{"compound": "wurtzite aluminium nitride", "system": "nearest-neighbor S_N–B_Al pair, charge state +1, Cs symmetry", "method": "PBEsol at r2SCAN's lattice", "⟨d(B–N)⟩ over 3 N neighbors of the defect B [Å]": 1.599}